Simulation summary

ZrC (space group Fm-3m), interstitial H, under 1 bar of H2, if no compound forms by r2SCAN+rVV10 on rescaled r2SCAN geometries (remark: not checked against measurements) => common logarithm of the equilibrium H-to-host atom ratio in solid solution at 100 °C -11.9, common logarithm of the equilibrium H-to-host atom ratio in solid solution at 400 °C -8.0, common logarithm of the equilibrium H-to-host atom ratio in solid solution at 800 °C -6.2
W₂C (space group P3̄1m), H at an interstitial site (Hᵢ), at 1 bar H₂, assuming no compound formation by PBEsol on rescaled r2SCAN geometries (remark: not checked against measurements) => common logarithm of the equilibrium H-to-host atom ratio in solid solution at 100 °C -7.7, common logarithm of the equilibrium H-to-host atom ratio in solid solution at 400 °C -5.7, common logarithm of the equilibrium H-to-host atom ratio in solid solution at 800 °C -4.7
VN (space group P6̄m2), H at an interstitial site (Hᵢ), at 1 bar H₂, assuming no compound formation by DFT-r2SCAN (remark: not checked against measurements) => common logarithm of the equilibrium H-to-host atom ratio in solid solution at 100 °C -17.6, common logarithm of the equilibrium H-to-host atom ratio in solid solution at 400 °C -11.5, common logarithm of the equilibrium H-to-host atom ratio in solid solution at 800 °C -8.7
W (space group Pm3̄n), H at an interstitial site (Hᵢ), at 1 bar H₂, assuming no compound formation by RPBE on rescaled r2SCAN geometries => common logarithm of the equilibrium H-to-host atom ratio in solid solution at 100 °C -12.6, common logarithm of the equilibrium H-to-host atom ratio in solid solution at 400 °C -8.4, common logarithm of the equilibrium H-to-host atom ratio in solid solution at 800 °C -6.4